Crystal	System	Method	Remark	Result
gas-phase silylation Ni(CH2CHCH2)Cp + SiH4 → Ni(CH2CHCH2)(SiH3) + CpH	-	r2SCAN-D4//ωB97X-D3(BJ)	not checked against measurements; the saddle lies below the separated products; part of the path wasn't followed, so the barrier may be higher	ΔH‡(298 K) relative to separated reactants on the singlet surface 89.6 kJ mol⁻¹
bimolecular gas-phase addition step SiH$_{4}$ + WO$_{2}$Cl$_{2}$ → WO(SiH$_{3}$)(OH)Cl$_{2}$	-	CCSD(T)//ωB97X-D3(BJ)	not checked against measurements; its basis overbinds saddles with such heavy atoms, so the barrier is probably too low	ΔH‡(298 K) relative to separated reactants on the singlet surface 164.2 kJ mol⁻¹
gas-phase reaction AsH2(NEtMe) → AsH + HNEtMe	-	ωB97M(2)//PBE0-D3(BJ)	not checked against measurements; the products need a change of spin	one-step enthalpy of the transition state relative to the reactants at 298 K 174.1 kJ mol⁻¹
gas-phase reaction BMe2(nBu) → BHMe2 + C4H8	C4H8: 1-butene	CCSD(T)//PBE0-D3(BJ)	the same calculation in ωB97M-V missed its lab check	one-step enthalpy of the transition state relative to the reactants at 298 K 130.2 kJ mol⁻¹
gas-phase reaction HCl + Si(OH)(OSiH3)3 → H2O + SiCl(OSiH3)3	second reactant: a molecular model of a lone silanol; surface modeled: silica	ωB97M-V//ωB97X-D3(BJ)	not checked against measurements	ΔH‡(298 K) relative to separated reactants on the singlet surface 76.8 kJ mol⁻¹
gas-phase reaction TiCp(OiPr)3 → TiCpH(OiPr)2 + Me2CO	-	PBE0-D3(BJ)	not checked against measurements	one-step enthalpy of the transition state relative to the reactants at 298 K 202.0 kJ mol⁻¹; activation entropy ΔS‡ at T = 298 K and p = 1 bar for a single step -14 J/(mol K)
the gas-phase reaction Hf(NHEt)(NMe2)3 → Hf(NH2)(NMe2)3 + C2H4	-	ωB97M-V//PBE0-D3(BJ)	not checked against measurements	one-step enthalpy of the transition state relative to the reactants at 298 K 275.2 kJ mol⁻¹; single-step Gibbs free energy barrier at 298 K and 1 bar 277 kJ mol⁻¹; single-step Gibbs free energy barrier at 500 K and 1 bar 278 kJ mol⁻¹; single-step Gibbs free energy barrier at 700 K and 1 bar 278 kJ mol⁻¹
gas-phase reaction Ta(NEt2)5 → TaH(NEt2)4 + EtN=CHMe	-	r2SCAN-D4//PBE0-D3(BJ)	not checked against measurements	one-step enthalpy of the transition state relative to the reactants at 298 K 153.6 kJ mol⁻¹
the gas-phase reaction Ir(Me-amd)(C2H4)2 + NH3 → Ir(NH2)(C2H4)2 + HMe-amd	Me-amd: N,N'-dimethylacetamidinato	r2SCAN-D4//PBE0-D3(BJ)	not checked against measurements; the saddle lies below the separated products; the reactants first form a complex; the barrier from the reactants' complex may be much higher	H$_{TS}$ − ΣH(separated reactants) at 298 K, one step -20.7 kJ mol⁻¹
gas-phase reaction Ti(NMe2)4 → TiH(NMe2)3 + MeN=CH2	-	CCSD(T)//PBE0-D3(BJ)	not checked against measurements	one-step enthalpy of the transition state relative to the reactants at 298 K 194.8 kJ mol⁻¹
gas-phase reaction Ti(NiPr2)4 → Ti(NHiPr)(NiPr2)3 + propene	-	ωB97M-V//PBE0-D3(BJ)	not checked against measurements	one-step enthalpy of the transition state relative to the reactants at 298 K 285.9 kJ mol⁻¹; single-step Gibbs free energy barrier at 298 K and 1 bar 283 kJ mol⁻¹; single-step Gibbs free energy barrier at 500 K and 1 bar 282 kJ mol⁻¹; single-step Gibbs free energy barrier at 700 K and 1 bar 280 kJ mol⁻¹
gas-phase reaction Ni(Me-amd)2 → Ni(Me-amd)(CH3) + CH3NCNCH3	Me-amd: N,N'-dimethylacetamidinate	PBE0-D3(BJ)	the same calculation in ωB97M-V missed its lab check on main-group barriers; the saddle lies below the separated products; a bond opens before this saddle, over an unknown barrier; the products need a change of spin	Eyring activation enthalpy at 298 K (single step) 222.9 kJ mol⁻¹; one-step entropy of activation (298 K, 1 bar) 6 J/(mol K)
gas-phase reaction Al(CH3CH(CH2)CH3)F2 → Al(CH3)F2 + CH3CHCH2	-	rev-vdW-DF2//PBE0-D3(BJ)	the same calculation in ωB97M-V missed its lab check on main-group barriers	Eyring activation enthalpy at 298 K (single step) 135.8 kJ mol⁻¹
the gas-phase reaction ZnH(NiPr2) → Zn + HNiPr2	-	r2SCAN-D4//PBE0-D3(BJ)	not checked against measurements	one-step enthalpy of the transition state relative to the reactants at 298 K 237.1 kJ mol⁻¹
the gas-phase reaction Mo(N(CH3)2)4 → MoH(N(CH3)2)3 + CH3NCH2	-	r2SCAN-D4//PBE0-D3(BJ)	the same calculation in ωB97M-V missed its lab check on main-group barriers; the saddle lies below the separated products; the products need a change of spin	Eyring activation enthalpy at 298 K (single step) 95.0 kJ mol⁻¹
protonolysis reaction MoCl$_{5}$(g) + HI(g) → MoCl$_{4}$I(g) + HCl(g)	-	r2SCAN-D4//ωB97X-D3(BJ)	the same calculation in ωB97M-V missed its lab check on activation energies	H(TS) − H(separated reactants) at 298 K on the doublet (S = 1/2) surface 9.9 kJ mol⁻¹